DFT results

| Formula | Symmetry | Case | Method | Remark | Result |
|---|---|---|---|---|---|
| NiWO4 | P2/c | (11-1) surface | r2SCAN+U | - | surface energy 0.9 J/m² |
| Be8PbSn7As12P4 | P1 | (120) surface | r2SCAN meta-GGA | may be polar | surface energy 0.9 J/m² |
| Ni3PtSi4 | Pm | - | r2SCAN meta-GGA | - | density 7.89 g/cm³; energy above competing phases 8 meV/atom; cohesive energy 5.31 eV/atom; states at Fermi level 0.26 per eV per atom |
| As2 Bi4 Se3(0001) surface | P-3m1 | - | r2SCAN meta-GGA | - | surface energy 0.1 J/m² |
| Cu4 Si2 Y1(211) surface | P42/mnm | - | r2SCAN meta-GGA | on (211), next to Cu and Y | barrier to splitting gaseous H2 in r2SCAN 0.24 eV; barrier to splitting adsorbed H2 in r2SCAN 0.46 eV; transition-state energy for splitting H2 in r2SCAN 0.24 eV; energy of H2's fragments side by side in r2SCAN -0.63 eV |
| Al1 C2 Sn1 Zr4 | P-6m2 | - | r2SCAN meta-GGA | - | density 6.26 g/cm³; energy above competing phases 33 meV/atom; cohesive energy 6.42 eV/atom; states at Fermi level 0.31 per eV per atom |
| B2 Ca1 O6 Sn1(10-17) surface | R-3 | - | r2SCAN meta-GGA | - | surface energy 1.0 J/m² |
| Ag1 Cr1 P2 Se6 | C2 | - | r2SCAN+rVV10 | the magnetic order is undecided | net magnetic moment 0.3 μB per atom |